Simulation summary

crystal & case & theory & strain energy [meV/atom] & uniaxial stress (tension positive) [GPa] \\
\hline
weberite-type La$_3$TaO$_7$ & [100] axis strained uniaxially by +1% & GGA-PBEsol & 0.803 & 1.769 \\